Calculated properties

monoclinic Ca₃O₁₂PbTi₄ (space group Pm)
functional: r²SCAN
electron density-of-states effective mass: 2.6 m0
CB effective density of states at 300 K: 1.1e+20 cm⁻³
E_CB2 − E_CB1: 0.07 eV
hole effective mass: 2.0 m0
valence-band density-of-states effective mass: 2.6 m0
N_V (300 K): 1e+20 cm⁻³

orthorhombic BrF₄Fr (space group Immm)
functional: r²SCAN
electron density-of-states effective mass: 3.8 m0
CB effective density of states at 300 K: 1.9e+20 cm⁻³
E_CB2 − E_CB1: 0.02 eV
hole effective mass: 4.7 m0
valence-band density-of-states effective mass: 5.7 m0
N_V (300 K): 3.4e+20 cm⁻³